DFT results

formula & system & method & remark & result \\
\hline
perovskite BaTiO3 with 2 Ba replaced by Na and 2 Ti by Nb in a supercell of 8 formula units & single SQS realization, stress-free, space group Cm, pseudocubic a ≤ b ≤ c, single-domain, 0 K, fixed-strain (clamped) response & LDA & the same calculation in r2SCAN+rVV10 missed its lab check; seems to include a switch that may be irreversible; the cell is polar, so this may be a frozen ferroelectric's response & permittivity between fields of ±1 MV/cm (along b) 198; polarization induced by 1 MV/cm (along b, in the stiffer sense) 9.29 μC/cm²; energy density stored at 1 MV/cm (along b, in the stiffer sense) 4.22 J/cm³; polarization induced by 1 MV/cm (along b, in the softer sense) 25.52 μC/cm²; energy density stored at 1 MV/cm (along b, in the softer sense) 3.83 J/cm³ \\
SrZrO3 perovskite (1 Al replacing Zr, 1 H interstitial, 8-f.u. cell) & most favorable arrangement found, cell and ions relaxed, space group P1, pseudo-cubic axes with a ≤ b ≤ c, monodomain fixed-strain response at 0 K & LDA & not checked against measurements; the cell is polar, so this may be a frozen ferroelectric's response & permittivity between fields of ±1 MV/cm (along c) 39.8; polarization induced by 1 MV/cm (along c, in the stiffer sense) 3.43 μC/cm²; energy density stored at 1 MV/cm (along c, in the stiffer sense) 1.70 J/cm³; polarization induced by 1 MV/cm (along c, in the softer sense) 3.44 μC/cm²; energy density stored at 1 MV/cm (along c, in the softer sense) 1.70 J/cm³ \\
perovskite-phase BaTiO3 with C occupying 1 of the Ti sites in 8 formula units & SG R3m, relaxed to stress = 0, apc ≤ bpc ≤ cpc, 1 domain, 0 K, const. strain & r²SCAN+rVV10 with PBEsol's Born charges and ε∞ & this method missed its lab check; functionals give different forms of the perovskite cell; the cell is polar, so this may be a frozen ferroelectric's response & permittivity between fields of ±1 MV/cm (along c) 47.3; polarization induced by 1 MV/cm (along c, in the stiffer sense) 3.20 μC/cm²; energy density stored at 1 MV/cm (along c, in the stiffer sense) 1.53 J/cm³; polarization induced by 1 MV/cm (along c, in the softer sense) 4.99 μC/cm²; energy density stored at 1 MV/cm (along c, in the softer sense) 2.80 J/cm³ \\
rutile-type TiO2 with 1 substitutional In on the Ti sublattice and 1 interstitial H per 16-formula-unit cell & lowest-energy arrangement identified, unstressed, P1, a ≤ b in the ideal rutile setting, single-domain constant-strain response at 0 K & r²SCAN+rVV10 with PBEsol's Born charges and ε∞ & this method missed its lab check; the rutile cell can't hold a distortion that may lower it; the cell is polar, so this may be a frozen ferroelectric's response; undoped rutile TiO2 comes out much too soft & permittivity between fields of ±1 MV/cm (along c) 241; polarization induced by 1 MV/cm (along c, in the stiffer sense) 17.80 μC/cm²; energy density stored at 1 MV/cm (along c, in the stiffer sense) 7.81 J/cm³; polarization induced by 1 MV/cm (along c, in the softer sense) 24.70 μC/cm²; energy density stored at 1 MV/cm (along c, in the softer sense) 10.51 J/cm³ \\
perovskite BaTiO3 with 2 Ba replaced by Y and 2 Ti by Al in a supercell of 8 formula units & single SQS realization, stress-free, space group Cm, pseudocubic a ≤ b ≤ c, single-domain, 0 K, fixed-strain (clamped) response & LDA & the same calculation in r2SCAN+rVV10 missed its lab check; the cell is polar, so this may be a frozen ferroelectric's response & permittivity between fields of ±1 MV/cm (along b) 90.1; polarization induced by 1 MV/cm (along b, in the stiffer sense) 7.67 μC/cm²; energy density stored at 1 MV/cm (along b, in the stiffer sense) 3.73 J/cm³; polarization induced by 1 MV/cm (along b, in the softer sense) 8.12 μC/cm²; energy density stored at 1 MV/cm (along b, in the softer sense) 3.91 J/cm³ \\
rutile-type TiO2–HfO2 superlattice with (100) interfaces & 7/1 cation-layer stacking, stress-free P2/m structure, axes of ideal rutile, monodomain, clamped-cell response at 0 K & LDA & the same calculation in r2SCAN+rVV10 missed its lab check; the rutile cell can't hold a distortion that may lower it; functionals disagree on whether it's polar; undoped rutile TiO2 comes out much too soft & permittivity between fields of ±1 MV/cm (normal to the layers) 119; polarization induced by 1 MV/cm (normal to the layers) 10.44 μC/cm²; energy density stored at 1 MV/cm (normal to the layers) 5.13 J/cm³ \\
perovskite (CaTiO3)_8 cell with 1 O missing and Zn occupying 1 of the Ti positions & most favorable arrangement found, cell and ions relaxed, space group P1, pseudo-cubic axes with a ≤ b ≤ c, monodomain fixed-strain response at 0 K & GGA-PBEsol & the same calculation in r2SCAN+rVV10 missed its lab check; the cell is polar, so this may be a frozen ferroelectric's response; r2SCAN+rVV10 overestimates undoped CaTiO3's permittivity & permittivity between fields of ±1 MV/cm (along b) 128; polarization induced by 1 MV/cm (along b, in the stiffer sense) 8.29 μC/cm²; energy density stored at 1 MV/cm (along b, in the stiffer sense) 3.52 J/cm³; polarization induced by 1 MV/cm (along b, in the softer sense) 14.23 μC/cm²; energy density stored at 1 MV/cm (along b, in the softer sense) 4.99 J/cm³ \\
rutile-type TiO2–HfO2 superlattice with (101) interfaces & 1 and 3 cation planes in turn, stress-free, space group Pc, the ideal rutile cell's axes, single domain at 0 K and fixed strain & r²SCAN+rVV10 with PBEsol's Born charges and ε∞ & this method missed its lab check; the cell is polar, so this may be a frozen ferroelectric's response; undoped rutile TiO2 comes out much too soft & permittivity between fields of ±1 MV/cm (normal to the layers) 33.0; polarization induced by 1 MV/cm (normal to the layers) 2.84 μC/cm²; energy density stored at 1 MV/cm (normal to the layers) 1.42 J/cm³ \\
(111)-oriented rock-salt MgO/ZnO superlattice & stress-free R-3m phase, 2/2 cation-plane repeat, pseudocubic a ≤ b ≤ c, monodomain, clamped (constant strain) at 0 K & LDA & not checked against measurements; r2SCAN+rVV10 misses the rise in permittivity seen in real (Be,Mg)O films & permittivity between fields of ±1 MV/cm (normal to the layers) 13.6; polarization induced by 1 MV/cm (normal to the layers) 1.12 μC/cm²; energy density stored at 1 MV/cm (normal to the layers) 0.56 J/cm³ \\
rutile TiO2 with 1 Er for Ti and 1 Ta for Ti in 16 formula units & lowest arrangement found, stress-free, space group Cm, the ideal rutile cell's axes a ≤ b, single domain at 0 K and fixed strain & LDA & the same calculation in r2SCAN+rVV10 missed its lab check; the rutile cell can't hold a distortion that may lower it; functionals disagree on how polar it is; the cell is polar, so this may be a frozen ferroelectric's response; undoped rutile TiO2 comes out much too soft & permittivity between fields of ±1 MV/cm (along b) 191; polarization induced by 1 MV/cm (along b, in the stiffer sense) 16.50 μC/cm²; energy density stored at 1 MV/cm (along b, in the stiffer sense) 6.86 J/cm³; polarization induced by 1 MV/cm (along b, in the softer sense) 17.09 μC/cm²; energy density stored at 1 MV/cm (along b, in the softer sense) 7.21 J/cm³ \\
perovskite BaTiO3 with 1 Zn for Ti and 1 O vacancy in 8 formula units & lowest arrangement found, stress-free, space group Cm, pseudocubic axes a ≤ b ≤ c, single domain at 0 K and fixed strain & LDA & the same calculation in r2SCAN+rVV10 missed its lab check; seems to include a switch that may be irreversible; the cell is polar, so this may be a frozen ferroelectric's response & permittivity between fields of ±1 MV/cm (along b) 159; polarization induced by 1 MV/cm (along b, in the stiffer sense) 8.00 μC/cm²; energy density stored at 1 MV/cm (along b, in the stiffer sense) 3.30 J/cm³; polarization induced by 1 MV/cm (along b, in the softer sense) 20.00 μC/cm²; energy density stored at 1 MV/cm (along b, in the softer sense) 3.08 J/cm³ \\
CaO in the rock-salt structure with Zn occupying 1 of the 16 Ca sites in the cell & stress-free, space group Im-3m, pseudocubic axes a ≤ b ≤ c, single domain at 0 K and fixed strain & GGA-PBEsol & not checked against measurements; functionals give different space groups & permittivity between fields of ±1 MV/cm (along c) 36.6; polarization induced by 1 MV/cm (along c) 3.15 μC/cm²; energy density stored at 1 MV/cm (along c) 1.21 J/cm³ \\